First-principles data

Rh(CH3C(CH2)CH3)Cl2 adsorbed on Al/Rh-terminated RhAl(110) by rev-vdW-DF2 (remark: some starts fell apart, so it may be short-lived) -> shortest Rh–Al bond length between adsorbate and surface 2.47 angstrom, minimum Rh-Rh bond length between adsorbate and surface 2.95 angstrom, shortest Cl–Al bond length between adsorbate and surface 2.50 angstrom, shortest Cl–Rh bond length between adsorbate and surface 2.54 angstrom, longest intra-adsorbate Rh-C bond length 2.50 angstrom, maximum C–C bond distance in the adsorbate 1.50 angstrom